| crystal | system | method | remark | O 1s XPS binding energy shift (initial-state approximation) referenced to the mean of all O sites in the defect-free film [eV] | initial-state chemical shift of the O 1s XPS binding energy from the same atom's defect-free value [eV] |
|---|---|---|---|---|---|
| a-Ga-Zn-O (cation ratio Ga:Zn = 2:1) | O atom (bonded to 1 Ga and 2 Zn; 3.19 Å from the defect) at interstitial H (charge -1; as H on metal; nearest metals Zn at 1.7 Å, Zn at 1.7 Å, Ga at 2.5 Å, Ga at 3.1 Å and Ga at 3.3 Å) | DFT (r2SCAN) | not checked against measurements; a learned potential made the glass; usually not the lowest form at this charge; includes a lasting rearrangement of the glass; without the cell's charged background, about 0.2 eV higher per unit of positive charge; with the core hole its sign may differ | -0.90 | -0.18 |
| amorphous In-Ga-Zn oxide (In:Ga:Zn = 1:4:1) | O atom (bonded to 2 Ga; 2.91 Å from the defect) at an O vacancy (charge 0; the missing O was bonded to 2 Ga and 1 Zn; nearest metals Ga at 1.5 Å, Ga at 1.6 Å, Zn at 2.7 Å, Ga at 3.0 Å and Ga at 3.5 Å) | DFT (r2SCAN) | not checked against measurements; a learned potential made the glass; with the core hole its sign may differ | -0.28 | 0.04 |
| a-In-Ga-O (cation ratio In:Ga = 1:2) | O atom (bonded to 1 In and 3 Ga; to 1 In and 2 Ga without the defect; 2.99 Å from the defect) at an O vacancy holding two H (charge 0; as two H on metals; the missing O was bonded to 3 Ga; nearest metals Ga at 1.9 Å, Ga at 2.3 Å, Ga at 2.4 Å, Ga at 2.9 Å and Ga at 3.0 Å) | DFT (r2SCAN) | not checked against measurements; a learned potential made the glass; with the core hole its sign may differ | 0.44 | 0.30 |
| a-Ga-Zn-O (cation ratio Ga:Zn = 1:1) | O atom (bonded to 1 Ga and 3 Zn; 3.88 Å from the defect) at interstitial H (charge -1; as a hydroxyl; nearest metals Zn at 2.6 Å, Ga at 2.6 Å, Zn at 2.7 Å, Zn at 2.8 Å and Ga at 2.9 Å) | DFT (r2SCAN) | not checked against measurements; a learned potential made the glass; metals trap two of the electrons; without the cell's charged background, about 0.2 eV higher per unit of positive charge; with the core hole its sign may differ | -0.09 | -0.11 |
| a-In-Ga-O (cation ratio In:Ga = 1:5) | O atom (bonded to 1 In and 2 Ga; 3.87 Å from the defect) at an O vacancy with two H 4.0 and 5.8 Å away (charge +2; as one H on metal and a hydroxyl; the missing O was bonded to 3 Ga; the metals nearest to the vacant site are Ga at 2.1 Å, Ga at 2.2 Å, Ga at 2.6 Å, Ga at 2.8 Å and Ga at 3.0 Å) | DFT (r2SCAN) | not checked against measurements; a learned potential made the glass; includes a lasting rearrangement of the glass; without the cell's charged background, about 0.2 eV higher per unit of positive charge; with the core hole its sign may differ | 0.24 | -0.14 |
| amorphous In-Ga oxide (In:Ga = 2:1) | O atom (bonded to 3 In; 2.94 Å from the defect) at an O vacancy (charge 0; the missing O was bonded to 2 In and 1 Ga; nearest metals In at 1.6 Å, Ga at 1.7 Å, In at 2.6 Å, In at 3.3 Å and In at 3.6 Å) | DFT (r2SCAN) | not checked against measurements; a learned potential made the glass; with the core hole its sign may differ | 0.10 | 0.19 |
| In-Ga-Zn oxide (amorphous, 3:2:1 metal atomic ratio) | O atom (bonded to 2 In and 1 Ga; 3.09 Å from the defect) at an O vacancy holding one H (charge -1; as H on metal; the missing O was bonded to 2 In and 2 Ga; nearest metals Ga at 1.7 Å, Ga at 1.9 Å, In at 2.9 Å, In at 3.4 Å and In at 3.4 Å) | DFT (r2SCAN) | not checked against measurements; a learned potential made the glass; it may ionize in a larger cell; metals trap two of the electrons, and in HSE06 such forms are almost never as stable as charge +1; includes a lasting rearrangement of the glass; without the cell's charged background, about 0.2 eV higher per unit of positive charge; with the core hole its sign may differ | -0.31 | 0.61 |
| a-In-Zn-O (cation ratio In:Zn = 1:2) | O atom (neighbours Zn at 1.94 Å (which has 4 O), Zn at 2.03 Å (3 O), In at 2.11 Å (5 O), Zn at 2.22 Å (5 O); 3.25 Å from the defect) at an O vacancy (charge 0; the missing O was bonded to 3 In and 2 Zn; nearest metals Zn at 1.6 Å, In at 1.9 Å, In at 2.4 Å, Zn at 2.4 Å and In at 2.7 Å) | DFT (r2SCAN) | not checked against measurements; a learned potential made the glass; includes a lasting rearrangement of the glass; with the core hole its sign may differ | -0.30 | -0.37 |